Formula	Space group	Case	Functional	Result
Pb3CdSe4	Pm-3m, cubic	-	r2SCAN+rVV10	ρ 7.95 g cm⁻³; E_coh 3.30 eV atom⁻¹; density of states at the Fermi energy 0.071 per eV per atom
ScMg2Cu	I4/mmm, tetragonal	-	r²SCAN	magnetic moment per atom 0.00 μB per atom
Ba3In2P4	C2/c, monoclinic	-	perturbation theory (r2SCAN)	ε∞ (AMSET input) 8.5
Cs4HfO4	P21/c, monoclinic	-	r²SCAN	shear modulus 9 GPa; elastic modulus (E) 25 GPa
claudetite II (As2O3)	-	-	r²SCAN	electronic dielectric permittivity εel (r2SCAN meta-GGA) 3.67
CuFeO3(01-12)	R-3, rhombohedral	-	r2SCAN+U	ionization potential (IP) 6.10 eV
Zr5ZnSn3(0001)	P63/mcm, hexagonal	-	r²SCAN	work function φ 3.43 eV
Mg2ZnTe3	Cc	temperature: 300	Boltzmann equation in PET-MAD, on a structure that the potential relaxed and DFT didn't	relative contribution of four-phonon processes to the scattering of heat-carrying modes at 300 K, from the Boltzmann transport equation with a machine-learned potential 19.0 %; phonon mean free path at 50% cumulative lattice thermal conductivity at 300 K (BTE, machine-learning potential) 208.1 nm; aa component of the lattice thermal conductivity tensor at 300 K (phonon Boltzmann equation, ML interatomic potential) 11.28 W/(m K); κph,b (300 K, MLIP + BTE) 9.10 W/(m K); lattice thermal conductivity κL in the c direction at 300 K from the phonon BTE with a machine learning interatomic potential 11.69 W/(m K)
Sc2Ni3Si	R-3m	-	r²SCAN	magnetic moment per atom 0.00 μB per atom
YMgAl	P-62m	-	r²SCAN	volume 23.7 Å³ per atom
FeNiAs4	P21/c	-	r²SCAN	shear modulus 83 GPa; elastic modulus (E) 202 GPa
Fe5Ir4	I4/mmm	-	r²SCAN	ρ 14.66 g cm⁻³; energy relative to competing phases 139 meV per atom; E_coh 5.80 eV atom⁻¹; density of states at the Fermi energy 0.76 per eV per atom